Computed values

r2SCAN on r2SCAN+rVV10 geometries predicts that a surface Ru atom (bonded to H and 9 Ru; 1.2 Å below the adsorbate-free surface's top heavy atom; one of 2 alike) beside reacted SiH3Cl (split into ClHSi (on O and Ru) and 2 × H (on Ru)) on Ru(0001), with a quarter layer of O in hcp hollows (2×2) (coverage 0.99 per nm²) (remark: other products may be lower) has a ground-state q<sub>Bader</sub>(Ru) of 0.05 e, a final-state partial charge on Ru from Bader analysis, including the charge of the core hole of -0.24 e and a range of initial-state Ru 3d5/2 core-level shifts among like atoms (max − min) of 0.18 eV.